Sr2Au6Zn3 (R-3c) was studied in DFT-r2SCAN, where its bulk modulus B_0 equals 87 GPa. Ti4InN (110) (#63) was studied in DFT-r2SCAN, where its electron work function equals 4.04 eV. Li2In2GeSe6 (#9) was studied in r2SCAN+rVV10, where its E_form equals -0.82 eV per atom. β-NaGaO2 was studied in r2SCAN, averaged at 300 K, over all directions, where its avg. m_h* equals 3.53 mₑ. Within the study of a defect (r2SCAN, against HSE06's band edges), the point defect Ge_{V} in Mg3V2O8 (#64) is found to have an E_form (mid-gap Fermi level, growth conditions favoring the defect) of 0.92 eV. Within DFT-r2SCAN, MgZrGa2 (211) (#123) is found to have an electron work function of 3.77 eV. SrPdCu (Pnma) was studied in DFT-r2SCAN, where its volume per atom equals 21.1 Å3/atom. Ni6MnO8 (#65) was studied in r2SCAN+U, where its calculated density equals 6.14 g/cc and its E_hull (compound itself excluded from the hull) equals 34 meV per atom. Ba4Nb6O19 (#197) was studied in r2SCAN+rVV10, where its magnetic moment equals 0.00 μB per atom. Cu2In2Se3S (#5) was studied in the study of doping limits (r2SCAN, against HSE06's band edges), where its n-type pinning energy below the CBM equals -0.23 eV, its lowest Fermi level attainable by p-type doping, referenced to the VBM equals -0.15 eV and its doping limit (lesser of n-type and p-type) equals -0.23 eV. Within DFT-r2SCAN, BiNb3O9 (#11) is found to have a bulk modulus B_0 of 117 GPa. Mg6AgGa3 (#11) was studied in DFT-r2SCAN, where its volume per atom equals 19.1 Å3/atom. K3Tl3SnO8 (R-3m) was studied in DFT-r2SCAN, where its E_form equals -1.32 eV per atom. HfZr5N3 (170) (#65) was studied in DFT-r2SCAN, where its γ_surf equals 2.16 J/m². Ag2HgSnSe3S (011) (#1) was studied in r2SCAN+rVV10, where its γ_surf equals 0.41 J/m². Zr3SiN2 (#194) was studied in DFT-r2SCAN, where its E_form equals -1.47 eV per atom. Within r2SCAN+rVV10, Ti3Cd3O (Fd-3m) is found to have a lowest zone-centre optical mode frequency of 7 1/cm and a frequency of the highest optical mode at q = 0 neglecting LO–TO splitting of 348 1/cm. Within DFT-r2SCAN, BaP2 (P21/c) is found to have a volume per atom of 27.2 Å3/atom. Within DFT-r2SCAN, CrPd16Si15 (Cm) is found to have a maximum atomic magnetic moment μ_max of 3.71 Bohr magnetons, a magnetization of 0.00 T, an absolute DOS spin polarization at E_F of 0.00 % and a ferromagnetic stabilization energy relative to the lowest competing magnetic order of -5 meV per magnetic atom. Within HSE06+D3, Cu2HgGeTe4 (I-42m) is found to have a magnetic moment of 0.00 μB per atom. VAu5 (Cmmm) was studied in DFT-r2SCAN, where its shear modulus equals 33 GPa and its Young's modulus (Y) equals 92 GPa. Nb6RhPd (111) (#200) was studied in the study of adsorption in HSE06 (starting from r2SCAN's structures), where its CO adsorption energy (HSE06) equals -3.056 eV. Na4SiSe4 (Pnma) was studied in DFT-HSE06, where its calculated VBM–CBM gap equals 3.24 eV. Ni5Si (Cmmm) was studied in r2SCAN, from the Fermi surface, where its average plasma frequency equals 4.65 eV.